First-principles data

Within r²SCAN+rVV10 with HSE06 band edges, the F-43m ZnTe(110)/Immm CsS(101) heterojunction is found to have a VBO (film − the substrate) of -0.0618 eV and a CBO (film − the substrate) of -0.731 eV.
the Cmcm CaSO₄(010)/Ia-3 Lu₂O₃(100) heterojunction was studied in r²SCAN+rVV10 with HSE06 band edges, where its VBO (film − the substrate) equals -0.803 eV and its CBO (film − the substrate) equals 1.70 eV.
Within r²SCAN+rVV10 with HSE06 band edges, the Cc Ga₂Se₃(010)/P2/c InTaO₄(110) heterojunction is found to have a VBO (film − the substrate) of 2.32 eV and a CBO (film − the substrate) of -0.981 eV.
Fm-3m CdF2(110) on P42/mnm MgF2(100), fit 2 was studied in r²SCAN+rVV10 with HSE06 band edges, where its VBO (film − the substrate) equals 0.858 eV and its CBO (film − the substrate) equals -3.55 eV.
the R-3m NaLuS₂(0001)/R-3m KLuS₂(0001) heterojunction was studied in r²SCAN+rVV10 with HSE06 band edges, where its VBO (film − the substrate) equals 0.00521 eV and its CBO (film − the substrate) equals -0.0294 eV.
the Pm-3m KMgF₃(110)/P4₂/mnm ZnF₂(100) heterojunction was studied in r²SCAN+rVV10 with HSE06 band edges, where its VBO (film − the substrate) equals -0.941 eV and its CBO (film − the substrate) equals 2.70 eV.
the P-3m1 MgCl₂(0001)/Fm-3m SrF₂(111) heterojunction, coincidence cell 2 was studied in r²SCAN+rVV10 with HSE06 band edges, where its VBO (film − the substrate) equals 0.262 eV and its CBO (film − the substrate) equals -1.81 eV.
Within r²SCAN+rVV10 with HSE06 band edges, the Fm-3m PbS(100)/P2₁2₁2₁ BaGeO₃(001) heterojunction is found to have a VBO (film − the substrate) of 3.24 eV and a CBO (film − the substrate) of -1.82 eV.
Within r²SCAN+rVV10 with HSE06 band edges, the Fm-3m SrS(100)/P6₃/mmc MoTe₂(0001) heterojunction is found to have a VBO (film − the substrate) of -0.267 eV and a CBO (film − the substrate) of 1.94 eV.
Within r²SCAN+rVV10 with HSE06 band edges, the I-42d AgInS₂(101)/P2/c ScNbO₄(010) heterojunction is found to have a VBO (film − the substrate) of 2.38 eV and a CBO (film − the substrate) of -1.31 eV.
Within r²SCAN+rVV10 with HSE06 band edges, the Fm-3m RbF(100)/Fm-3m RbH(100) heterojunction is found to have a VBO (film − the substrate) of -3.56 eV and a CBO (film − the substrate) of 0.278 eV.
P63/mmc BN(0001) on C2/m In2Ge2O7(010) was studied in r²SCAN+rVV10 with HSE06 band edges, where its VBO (film − the substrate) equals 0.890 eV and its CBO (film − the substrate) equals 2.53 eV.